crystal  symmetry  method  g(EF) [per eV per atom]
rhombohedral Ca₄MgNb₃N₈  No. 166  r2SCAN meta-GGA  0.15